formula & system & theory & remark & result \\
\hline
CH$_{3}$C(CH$_{2}$)CHC(CH$_{3}$)CH$_{2}$O(ads) → CH$_{3}$C(CH)CHC(CH$_{3}$)CH$_{2}$O(ads) + H(ads) on the Ru(0001) surface & - & r²SCAN+rVV10//rev-vdW-DF2 & the same calculation in rev-vdW-DF2 missed its lab check & barrier height from the adsorbed reactant to the transition state 0.41 eV \\
reaction ScCl* → Sc* + Cl* on Al/Sc-terminated Al3Sc(111) precovered with 12.1 N per nm² & supercell area of 1.16 nm² & RPBE//rev-vdW-DF2 & the surface itself rearranges; the layer has a lower arrangement that the search missed; the barrier may be too high, as the path starts above the reactants' lowest state; the layer rearranges into a higher form than its reference, and a lower one may exist; may include a further rebuilding of the surface & barrier height from the adsorbed reactant to the transition state 1.70 eV \\
bond scission in Si$_{3}$H$_{8}$* giving SiH$_{3}$SiH$_{2}$SiH$_{2}$* + H* on Si-terminated tetragonal MoSi$_{2}$(112) after adsorption of an additional 16.9 Si atoms nm⁻² & supercell area of 1.24 nm² & r²SCAN+rVV10//rev-vdW-DF2 & the same calculation in rev-vdW-DF2 missed its lab check on clean surfaces' barriers; the surface itself rearranges; the layer rearranges into a lower form than its reference; the layer has a lower arrangement that the search missed; counts from the reactant's rearranged layer & barrier height from the adsorbed reactant to the transition state 0.54 eV; reverse activation barrier from the separately adsorbed products 2.06 eV \\
CH$_{3}$CH(CH$_{3}$)OH* dissociation to CH$_{3}$CH(CH$_{3}$)O* + H* on CO/Rh(111) with 9.9 CO species/nm² & supercell area of 1.01 nm² & rev-vdW-DF2 & this method missed its lab check on clean surfaces' barriers & barrier height from the adsorbed reactant to the transition state 1.41 eV; transition-state energy referenced to the vapor-phase reactant 0.69 eV; change in transition-state energy from the clean surface, with both energies relative to the gas 0.72 eV \\
MoO(NH$_{2}$)* → Mo(NH)(OH)* on the Mo/N-terminated β-Mo$_{2}$N(001) surface & - & optB88-vdW//rev-vdW-DF2 & the same calculation in rev-vdW-DF2 missed its lab check; a much lower path may exist & barrier height from the adsorbed reactant to the transition state 2.61 eV \\
CH$_{2}$CHO(ads) → CHCHO(ads) + H(ads) on the Mo(321) surface & - & r²SCAN+rVV10//rev-vdW-DF2 & the same calculation in rev-vdW-DF2 missed its lab check & barrier height from the adsorbed reactant to the transition state 0.52 eV \\
reaction CH$_{2}$C(CH$_{2}$)NC(CH$_{3}$)NCCH$_{2}$* → CH$_{3}$C(N)NC(CH$_{2}$)CH$_{2}$* + CH$_{2}$C* on Ni-terminated δ-Ni$_{2}$Si(100) (axes b < a < c) & - & r²SCAN+rVV10//rev-vdW-DF2 & the same calculation in rev-vdW-DF2 missed its lab check & barrier height from the adsorbed reactant to the transition state 1.36 eV \\
the reaction CCH2CH2CCCH2CHC* → CCH2CH2C* + CCH2CHC* on Ir(211) precovered with 3.7 O per nm² & 1.09 nm² cell & rev-vdW-DF2 & this method missed its lab check on clean surfaces' barriers; the layer rearranges into a higher form than its reference, and a lower one may exist & barrier height from the adsorbed reactant to the transition state 0.91 eV \\
reaction dmap* → CH3N(CH3)CH2C(CH3)O* + H* on Si-terminated NiSi2(111) & dmap: 1-dimethylamino-2-propoxide & optB88-vdW//rev-vdW-DF2 & the same calculation in rev-vdW-DF2 missed its lab check; the barrier may be too low, as DFT didn't follow the whole path & barrier height from the adsorbed reactant to the transition state 1.58 eV \\
the reaction Al(CH2CHCH2)(N(CH3)2)2* → Al(N(CH3)2)2* + CH2CHCH2* on Al/Ir-terminated IrAl(110) & - & r²SCAN+rVV10//rev-vdW-DF2 & the same calculation in rev-vdW-DF2 missed its lab check & barrier height from the adsorbed reactant to the transition state 0.36 eV; transition-state energy referenced to the vapor-phase reactant -3.56 eV \\
bond scission in adsorbed SiHF yielding SiH* + F* on the Si/Ti-terminated (131) plane of the C54 polymorph of TiSi$_{2}$ (Miller indices for a < b < c) & - & optB88-vdW//rev-vdW-DF2 & the same calculation in rev-vdW-DF2 missed its lab check; the saddle is mainly another motion than the bond's breaking & barrier height from the adsorbed reactant to the transition state 0.18 eV \\
CCCCC(a) → CCC(a) + C2(a), NiSi(111), Ni/Si termination & - & rev-vdW-DF2 & this method missed its lab check; the surface itself rearranges & barrier height from the adsorbed reactant to the transition state 1.19 eV \\
reaction Al(hfac)(CH3)* → Al(hfac)* + CH3* on Al-terminated θ-CuAl2(001) & hfac: hexafluoroacetylacetonate & optB88-vdW//rev-vdW-DF2 & the same calculation in rev-vdW-DF2 missed its lab check & barrier height from the adsorbed reactant to the transition state 1.66 eV \\
elementary step AlF$_{2}$I* → AlF$_{2}$* + I* at the Al/Ni-terminated (110) surface of NiAl & - & optB88-vdW//rev-vdW-DF2 & the same calculation in rev-vdW-DF2 missed its lab check; a bond is so stretched that an adsorbate may be little more than its pieces & barrier height from the adsorbed reactant to the transition state 0.11 eV \\
CH$_{2}$C(CH)OH(ads) → CH$_{2}$C(CH)O(ads) + H(ads) on the Cu(111) surface & - & rev-vdW-DF2 & this method missed its lab check & barrier height from the adsorbed reactant to the transition state 1.29 eV \\
reaction Co(Me-amd)2* → Co(CH3NC(CH3)NCH2)(Me-amd)* + H* on Co/Si-terminated CoSi(100) precovered with 6.4 Cl per nm² & 1.56 nm² cell, Me-amd: N,N'-dimethylacetamidinate & r²SCAN+rVV10//rev-vdW-DF2 & the same calculation in rev-vdW-DF2 missed its lab check on clean surfaces' barriers; the energy of spin polarization is rev-vdW-DF2's; the slab's lower magnetic state isn't used; may be bound too weakly, as this method favours another spin & barrier height from the adsorbed reactant to the transition state 1.15 eV; transition-state energy referenced to the vapor-phase reactant -1.48 eV \\
elementary step CH$_{2}$CH* → C$_{2}$H$_{2}$* + H* at the Al/Co-terminated (110) surface of CoAl & - & optB88-vdW//rev-vdW-DF2 & the same calculation in rev-vdW-DF2 missed its lab check & barrier height from the adsorbed reactant to the transition state 0.52 eV \\
CHCCH* + CHC* formation from CHCCHCHC* on the (10$\bar{1}$1) plane of ε-TaN with a terminating N layer & - & optB88-vdW//rev-vdW-DF2 & the same calculation in rev-vdW-DF2 missed its lab check; the barrier may be far too high, as the path may not begin at the reactant's lowest pose & barrier height from the adsorbed reactant to the transition state 1.41 eV \\
the reaction C2H5* → CH3CH* + H* on N/Ti-terminated TiN(100) & - & rev-vdW-DF2 & this method missed its lab check & barrier height from the adsorbed reactant to the transition state 1.85 eV \\